Simulation summary

| formula | system | functional | remark | result |
|---|---|---|---|---|
| amorphous In-Zn oxide (In:Zn = 2:1) | O atom (bonded to 4 In and 1 Zn; 3.18 Å from the defect) at an O vacancy with one H 2.8 Å away (charge -1; as H on metal; the missing O was bonded to 3 In; the metals nearest to the vacant site are In at 1.4 Å, Zn at 2.0 Å, Zn at 2.4 Å, In at 2.5 Å and Zn at 3.2 Å) | LAK on r2SCAN geometries | such values missed their lab check; a learned potential made the glass; the structure isn't a minimum in HSE06; it may ionize in a larger cell; metals trap two of the electrons, and in HSE06 such forms are almost never as stable as charge +1 | ¹⁷O C_Q -1.55 MHz |
| amorphous In-Ga-Zn-O (In:Ga:Zn = 3:1:1) | O atom (bonded to 3 In; 1.88 Å from the defect) at interstitial H (charge +1; as a hydroxyl; nearest metals In at 2.4 Å, Zn at 2.5 Å, Zn at 2.6 Å, In at 2.6 Å and In at 2.6 Å) | LAK on r2SCAN geometries | such values missed their lab check; a learned potential made the glass | ¹⁷O C_Q 5.12 MHz |
| amorphous In-Zn oxide (In:Zn = 1:5) | O atom (bonded to 1 In and 3 Zn; 3.10 Å from the defect) at interstitial H (charge +1; as a hydroxyl; nearest metals Zn at 2.4 Å, Zn at 2.4 Å, Zn at 2.5 Å, Zn at 2.8 Å and Zn at 2.8 Å) | HSE06 on r2SCAN geometries | such values missed their lab check; a learned potential made the glass | ¹⁷O C_Q 1.51 MHz |
| amorphous In-Ga oxide (In:Ga = 1:5) | O atom (bonded to 1 In and 2 Ga; 2.44 Å from the defect) at an O vacancy with one H 3.0 Å away (charge -1; as H on metal; the missing O was bonded to 3 Ga; the metals nearest to the vacant site are Ga at 1.4 Å, Ga at 1.7 Å, Ga at 2.2 Å, Ga at 3.5 Å and Ga at 3.5 Å) | LAK on r2SCAN geometries | such values missed their lab check; a learned potential made the glass; metals trap two of the electrons, and in HSE06 such forms are almost never as stable as charge +1; includes a lasting rearrangement of the glass | ¹⁷O C_Q 4.34 MHz |
| amorphous indium gallium oxide with an atomic In:Ga ratio of 2:1 | O atom (bonded to 1 In and 2 Ga; 3.09 Å from the defect) at an O vacancy (charge +2; the missing O was bonded to 1 In and 2 Ga; nearest metals Ga at 2.1 Å, In at 2.2 Å, Ga at 2.6 Å, Ga at 2.8 Å and In at 3.6 Å) | r²SCAN | such values missed their lab check; a learned potential made the glass; includes a lasting rearrangement of the glass | ¹⁷O C_Q 6.09 MHz; electric field gradient asymmetry parameter 0.25 |
| amorphous In-Ga-Zn-O (In:Ga:Zn = 2:3:1) | O atom (bonded to 2 In, 1 Ga and 1 Zn at 1.89 to 2.43 Å), quenched sample no. 5, free of defects | LAK on r2SCAN geometries | such values missed their lab check; a learned potential made the glass | ¹⁷O C_Q -3.54 MHz |
| amorphous In-Ga-Zn-O (In:Ga:Zn = 1:4:1) | O atom (bonded to 3 Ga and 1 Zn; 3.15 Å from the defect) at an O vacancy (charge 0; the missing O was bonded to 1 In and 3 Ga; nearest metals Ga at 1.5 Å, Ga at 2.0 Å, Ga at 2.4 Å, In at 2.5 Å and Ga at 3.2 Å) | HSE06 on r2SCAN geometries | such values missed their lab check; a learned potential made the glass | ¹⁷O C_Q 2.56 MHz |
| amorphous In-Ga-Zn-O (In:Ga:Zn = 1:3:6) | O atom (bonded to 1 In and 2 Ga; to 1 In, 2 Ga and 1 Zn without the defect; 2.93 Å from the defect) at an O vacancy with one H 4.2 Å away (charge -1; as H on metal; the missing O was bonded to 1 Ga and 3 Zn; the metals nearest to the vacant site are Zn at 1.4 Å, Zn at 1.4 Å, Zn at 1.6 Å, Zn at 3.4 Å and Zn at 3.4 Å) | r²SCAN | such values missed their lab check; a learned potential made the glass; metals trap two of the electrons, and in HSE06 such forms are almost never as stable as charge +1 | ¹⁷O C_Q 3.78 MHz; electric field gradient asymmetry parameter 0.80 |
| amorphous indium zinc oxide with an atomic In:Zn ratio of 1:3 | O atom (bonded to 2 In and 3 Zn; to 2 In and 2 Zn without the defect; 2.80 Å from the defect) at interstitial H (charge -1; as a hydroxyl; nearest metals In at 2.4 Å, In at 2.5 Å, Zn at 2.6 Å, Zn at 2.8 Å and In at 3.0 Å) | r²SCAN | such values missed their lab check; a learned potential made the glass; it may ionize in a larger cell; metals trap two of the electrons, and in HSE06 such forms are almost never as stable as charge +1 | ¹⁷O C_Q 2.83 MHz; electric field gradient asymmetry parameter 0.81 |
| amorphous indium gallium oxide with an atomic In:Ga ratio of 1:2 | O atom (bonded to 1 In and 2 Ga; 3.61 Å from the defect) (the lower in coupling of 2 such) at an O vacancy with one H 2.7 Å away (charge -1; as H on metal; the missing O was bonded to 1 In and 2 Ga; the metals nearest to the vacant site are Ga at 0.8 Å, In at 2.3 Å, Ga at 2.8 Å, Ga at 3.2 Å and Ga at 3.5 Å) | r²SCAN | such values missed their lab check; a learned potential made the glass; metals trap two of the electrons, and in HSE06 such forms are almost never as stable as charge +1 | ¹⁷O C_Q -2.15 MHz; electric field gradient asymmetry parameter 0.59 |
| amorphous indium zinc oxide with an atomic In:Zn ratio of 1:2 | O atom (bonded to 2 In and 2 Zn; 3.29 Å from the defect) at an O vacancy holding two H (charge +2; as one H on metal and a hydroxyl; the missing O was bonded to 1 In and 3 Zn; nearest metals Zn at 1.9 Å, Zn at 2.0 Å, In at 2.2 Å, Zn at 2.2 Å and Zn at 2.8 Å) | LAK on r2SCAN geometries | such values missed their lab check; a learned potential made the glass | ¹⁷O C_Q 2.90 MHz |
| amorphous gallium zinc oxide with an atomic Ga:Zn ratio of 2:1 | O atom (bonded to 3 Ga at 1.83 to 2.03 Å), quenched sample no. 4, free of defects | LAK on r2SCAN geometries | such values missed their lab check; a learned potential made the glass; the sign means little, as η is near 1 | ¹⁷O C_Q 4.86 MHz |
| amorphous In-Ga-Zn-O (In:Ga:Zn = 5:1:3) | O atom (bonded to 1 In and 2 Ga; 3.53 Å from the defect) at interstitial H (charge +1; as a hydroxyl; nearest metals In at 2.6 Å, In at 2.6 Å, In at 2.7 Å, In at 2.7 Å and In at 2.8 Å) | LAK on r2SCAN geometries | such values missed their lab check; a learned potential made the glass | ¹⁷O C_Q -3.99 MHz |
| amorphous In-Ga-Zn oxide (In:Ga:Zn = 3:1:2) | O atom (bonded to 1 In and 2 Zn; 3.92 Å from the defect) at interstitial H (charge +1; as a hydroxyl; nearest metals Zn at 2.5 Å, In at 2.5 Å, In at 2.8 Å, In at 2.9 Å and Ga at 2.9 Å) | r²SCAN | such values missed their lab check; a learned potential made the glass | ¹⁷O C_Q 4.69 MHz; electric field gradient asymmetry parameter 0.43 |
| amorphous indium gallium oxide with an atomic In:Ga ratio of 3:1 | O atom (bonded to 2 In and 1 Ga; 3.19 Å from the defect) at an O vacancy (charge +2; the missing O was bonded to 3 In; nearest metals In at 2.2 Å, In at 2.3 Å, In at 2.4 Å, Ga at 3.6 Å and Ga at 3.8 Å) | LAK on r2SCAN geometries | such values missed their lab check; a learned potential made the glass; includes a lasting rearrangement of the glass | ¹⁷O C_Q 4.44 MHz |
| amorphous InGaZnO4 | O atom (bonded to 2 In and 1 Ga; 3.69 Å from the defect) at an O vacancy with one H 4.2 Å away (charge -1; as H on metal; the missing O was bonded to 2 In, 1 Ga and 1 Zn; the metals nearest to the vacant site are In at 1.6 Å, In at 2.0 Å, Zn at 2.2 Å, Ga at 3.3 Å and Ga at 3.4 Å) | r²SCAN | such values missed their lab check; a learned potential made the glass; metals trap two of the electrons, and in HSE06 such forms are almost never as stable as charge +1; the sign means little, as η is near 1 | ¹⁷O C_Q -3.80 MHz; electric field gradient asymmetry parameter 0.95 |
| amorphous In-Ga-Zn-O (In:Ga:Zn = 1:1:4) | O atom (bonded to 1 In, 1 Ga and 1 Zn; 3.31 Å from the defect) at an O vacancy holding two H (charge +2; as one H on metal and a hydroxyl; the missing O was bonded to 2 In and 2 Zn; nearest metals In at 1.9 Å, Zn at 2.1 Å, Zn at 2.2 Å, Ga at 3.1 Å and In at 3.2 Å) | HSE06 on r2SCAN geometries | such values missed their lab check; a learned potential made the glass | ¹⁷O C_Q 2.65 MHz |
| amorphous In-Ga-Zn-O (In:Ga:Zn = 2:1:1) | O atom (bonded to 2 In, 1 Ga and 1 Zn at 1.95 to 2.30 Å) (the lower in coupling of 2 such), quenched sample no. 8, free of defects | LAK on r2SCAN geometries | such values missed their lab check; a learned potential made the glass; the sign means little, as η is near 1 | ¹⁷O C_Q -1.87 MHz |
| amorphous In-Ga-Zn-O (In:Ga:Zn = 1:1:2) | O atom (bonded to 4 Zn at 1.92 to 2.02 Å), quenched sample no. 7, free of defects | r2SCAN with semicore states | such values missed their lab check; a learned potential made the glass | ¹⁷O C_Q -2.09 MHz |
| amorphous In-Ga-Zn oxide (In:Ga:Zn = 10:1:1) | O atom (bonded to 4 In; 3.94 Å from the defect) at an O vacancy holding one H (charge -1; as H on metal; the missing O was bonded to 4 In; nearest metals In at 2.0 Å, In at 2.4 Å, Zn at 2.6 Å, In at 2.8 Å and In at 2.8 Å) | r²SCAN | such values missed their lab check; a learned potential made the glass; it may ionize in a larger cell; metals trap two of the electrons, and in HSE06 such forms are almost never as stable as charge +1; includes a lasting rearrangement of the glass | ¹⁷O C_Q 2.85 MHz; electric field gradient asymmetry parameter 0.55 |
| amorphous In-Ga-Zn oxide (In:Ga:Zn = 4:1:1) | O atom (bonded to 2 In and 1 Ga; 2.70 Å from the defect) at an O vacancy with one H 2.5 Å away (charge -1; as H on metal; the missing O was bonded to 4 In; the metals nearest to the vacant site are In at 1.9 Å, In at 2.0 Å, In at 2.0 Å, In at 2.4 Å and In at 3.7 Å) | r²SCAN | such values missed their lab check; a learned potential made the glass; the structure isn't a minimum in HSE06; it may ionize in a larger cell; metals trap two of the electrons, and in HSE06 such forms are almost never as stable as charge +1; includes a lasting rearrangement of the glass | ¹⁷O C_Q 6.17 MHz; electric field gradient asymmetry parameter 0.24 |
| amorphous Ga-Zn oxide (Ga:Zn = 5:1) | O atom (bonded to 3 Ga; 2.59 Å from the defect) at interstitial H (charge -1; as H on metal; nearest metals Ga at 1.6 Å, Ga at 1.7 Å, Ga at 2.8 Å, Ga at 3.0 Å and Ga at 3.1 Å) | r²SCAN | such values missed their lab check; a learned potential made the glass; usually not the lowest form at this charge | ¹⁷O C_Q 4.65 MHz; electric field gradient asymmetry parameter 0.68 |
| amorphous form of Ga2O3 | O atom (bonded to 3 Ga at 1.85 to 1.93 Å) (the lower in coupling of 2 such), quenched sample no. 6, free of defects | LAK on r2SCAN geometries | such values missed their lab check; a learned potential made the glass | ¹⁷O C_Q 4.25 MHz |
| amorphous gallium zinc oxide with an atomic Ga:Zn ratio of 1:2 | O atom (bonded to 2 Ga and 2 Zn at 1.87 to 2.25 Å), quenched sample no. 7, free of defects | LAK on r2SCAN geometries | such values missed their lab check; a learned potential made the glass | ¹⁷O C_Q -3.78 MHz |